Crystal	Symmetry	Theory	Lowest zone-centre optic mode frequency (negative when imaginary) [cm⁻¹]
La6Ru2Zn	C2/m	DFT (PBEsol)	42.07
Ga5P2As2Sb	C2	MACE-MPA-0+D3(BJ) (machine-learned potential)	83.63